Simulation summary

Crystal  Symmetry  System  Theory  Remark  Result  experiment
Al3B3As4Sb2  P3m1  -  SevenNet-l3i5+D3(BJ) (machine-learned potential)  without LO-TO splitting  maximum zone-center phonon frequency (no LO-TO splitting) 709 cm^-1  -
Au2TlKTe2  No. 12  -  LAK  -  DOS within ~0.4 eV of E_F 0.053 states/eV per atom  -
Bi2CdSiN4  No. 121  P = 10 GPa  PBEsol  -  lowest q = 0 optical phonon frequency ν_opt (minus sign if imaginary) -41.78 cm^-1  -
FeLu3Sb  No. 221  -  LDA  -  E_form -0.2 eV atom⁻¹  -
In2Te  P-3m1  -  BEEF-vdW  -  DOS within ~0.2 eV of E_F 0.169 states/eV per atom; Fermi velocity averaged over the Fermi surface 5.654 10⁵ m/s  -
ZnNi3Ag2  No. 123  -  HSE06  doubtful: it relaxed to a cell whose proportions differ from the given one's by over 8%  atomic volume 13 Å³/atom  -
ScLaSi  No. 139  -  LAK  -  DOS within ~0.2 eV of E_F 1.103 states/eV per atom  -
AgCuSb  F-43m  -1.5% biaxial strain in the (001) plane  r2SCAN  -  lowest q = 0 optical phonon frequency ν_opt (minus sign if imaginary) 99.43 cm^-1  -
Al6TaNb  No. 12  -  LDA  doubtful: it includes the strain energy of another functional's geometry  E_form -0.4 eV atom⁻¹  -
BaZnOS  P63mc  -  DD-r²SCANH+SOC  -  calculated E_g 4.4 eV  BaZnOS (orthorhombic): band gap = 3.9 eV
CaSrF4  No. 166  -  HSE06+BSE  -  lowest direct exciton binding energy 1.249 eV; E_opt (first bright exciton) 7.971 eV; n(589 nm) with excitonic effects 1.531  -
BeC2  P42/mnm  -  LC-ωPBE  -  calculated E_g (direct) 8.083 eV  -